Computed values

Crystal; Space group; Case; Theory; Remark; Result
(0001)-oriented Ag₃SnTe₃ surface; R3̄, no. 148; -; r2SCAN+rVV10; -; surface energy γ 0.41 J m⁻²
Bi₄SnTe₇; P3̄m1, no. 164; -; r2SCAN meta-GGA; -; "r2SCAN λ_ep at a hole doping of 0.1 h⁺/atom 1.05; r2SCAN ω_ln for hole doping of 0.1 per atom 7.3 meV; r2SCAN superconducting transition temperature from anisotropic theory with 0.1 holes per atom 7.3 K; r2SCAN superconducting transition temperature at a doping of 0.1 holes per atom 6.6 K"
AgCdSb; F4̄3m, no. 216; -; r2SCAN meta-GGA; -; V/N 24.2 Å³ per atom
YZnPO; R-3m; -; r2SCAN+rVV10; -; E_form -2.11 eV atom⁻¹
Ga₄Te₃; Pnnm, no. 58; -; r2SCAN+rVV10; -; compression modulus 35 GPa
Ti₃SiN₂; P6₃/mmc, no. 194; wavelength: 633, thickness: 10; DFT (PBEsol); -; "volume-normalized absorption cross-section of a small spherical particle in water, averaged over λ = 400–700 nm 18.3 μm² per μm³; volume-normalized absorption cross-section of a small spherical particle in water, averaged over λ = 700–1350 nm 2.7 μm² per μm³; mean imaginary relative permittivity ε″ due to interband transitions in the 800–2500 nm range 58.4"
WO2F; C2/c; -; r2SCAN+U; -; "maximum on-site magnetic moment 0.45 μB; saturation magnetization 0.00 T; energy gain of the FM state over the most stable alternative spin configuration -17 meV per magnetic atom"
LaMg₄Cu; P6̄2m, no. 189; -; r2SCAN meta-GGA; -; phonon-limited resistivity at 300 K along the most conductive direction (r2SCAN, with any spin-orbit correction) 19.08 μΩ cm
AgSbTe2; R-3m; -; r2SCAN+rVV10; -; "plasma frequency along the a axis 2.78 eV; ħω_p,b 2.78 eV; c-axis plasma frequency 2.79 eV; maximum plasma frequency over all directions 2.79 eV"
Zr₃SnO₈; P1, no. 1; temperature: 300, grain: 20; r2SCAN meta-GGA; -; lattice thermal conductivity along the c axis at 300 K (BTE, r2SCAN) 6.00 W m-1 K-1
CaAl₉HfO₁₅(BO₃); P6₃/m, no. 176; -; r2SCAN meta-GGA; -; r2SCAN Boltzmann-transport lattice thermal conductivity κ_l along the best-conducting direction at 300 K 7.89 W m-1 K-1
LiV₂N₃; Cmcm, no. 63; -; r2SCAN meta-GGA; the magnetic order is undecided; net magnetic moment μ 0.00 μB per atom
NdCu₃Ga₄O₁₂; Im3̄, no. 204; -; r2SCAN+U; -; V/N 9.8 Å³ per atom
Ca₃Ag₂Ge; P3̄m1, no. 164; -; r2SCAN meta-GGA; -; V/N 24.3 Å³ per atom
Mg₂CdSeS₂; Cmc2₁, no. 36; -; r2SCAN meta-GGA; -; "G 18 GPa; E 50 GPa"
Li4CoTeO6; C2; -; r2SCAN+U, quasi-harmonic to first order; -; "α_V/3 (300 K, r2SCAN+U) 17.8 ppm/°C; thermodynamic Grüneisen parameter at 300 K from r2SCAN with a Hubbard U correction 1.42; product of volumetric thermal expansion coefficient and isothermal bulk modulus at 300 K (r2SCAN+U) 4.77 MPa/K"
(112)-oriented Mn₂Fe₃ surface; C2/c, no. 15; -; r2SCAN meta-GGA; -; work function φ 4.17 eV
In₅As₃S₃; Pmm2, no. 25; -; r2SCAN+rVV10; -; "lattice thermal conductivity along the a axis at 300 K from the Boltzmann transport equation with r2SCAN 6.33 W m-1 K-1; κ_lat,b (300 K, BTE, r2SCAN) 2.32 W m-1 K-1; lattice thermal conductivity along the c axis at 300 K (BTE, r2SCAN) 3.33 W m-1 K-1; Λ_50 at 300 K (phonon BTE, r2SCAN) 65.4 nm; κ_L (avg., isotopically pure, 300 K, r2SCAN-BTE) 4.01 W m-1 K-1; 4-phonon to total scattering rate ratio for heat-carrying modes (phonon BTE, r2SCAN, 300 K) 32.5 %"
Pd₅CuIn₂; Pbam, no. 55; -; revTPSS; -; net magnetic moment μ 0.00 μB per atom
δ-TaN; Fm-3m; -; r2SCAN meta-GGA; -; "solar absorptivity of a planar surface 7 %; luminous transmittance in daylight (10 nm film) 27 %; −Re(ε)/Im(ε) at a wavelength of 633 nm 4.88; reflectance at 633 nm 93 %; difference in reflectivity between polarization directions at a wavelength of 633 nm 0 points; mean imaginary relative permittivity ε″ due to interband transitions in the 800–2500 nm range 14.9"
Nb₇Mo₅; Cmmm, no. 65; -; phonons alone in r2SCAN, at 300 K; -; "electron λ_mfp (300 K, r2SCAN, any SOC correction applied) 9.3 nm; resistivity due to phonon scattering at 300 K, calculated with the r2SCAN functional and any correction for spin-orbit interaction 8.01 μΩ cm"
SrNi₂Al₉; P6/mmm, no. 191; -; r2SCAN meta-GGA; -; "hyperbolic bandwidth 0.00 eV; CIE 1976 a,b chroma 2; L* value 85; red–green coordinate a* -2; b* 1; minimum principal-axis plasma energy ħω_p,min 3.90 eV"
(XeF2)(N2O4); P-1; -; rev-vdW-DF2; -; net magnetic moment μ 0.00 μB per atom
AlCrO₃; R3̄, no. 148; temperature: 300; HSE06 hybrid DFT; without scattering by spins; "lattice thermal conductivity (LTC) along the highest-LTC direction, HSE06-BTE, 300 K 33.49 W m-1 K-1; mean lattice contribution to the thermal conductivity at 300 K with all elements monoisotopic (Boltzmann equation, HSE06) 32.57 W m-1 K-1; 300 K lattice thermal conductivity (LTC) along a from the Peierls–Boltzmann equation using HSE06 31.79 W m-1 K-1; lattice contribution to the thermal conductivity along b at 300 K (Boltzmann transport, HSE06 hybrid functional) 31.79 W m-1 K-1; HSE06 κ_ph(300 K) along the crystallographic c axis from the Peierls–Boltzmann equation 33.49 W m-1 K-1"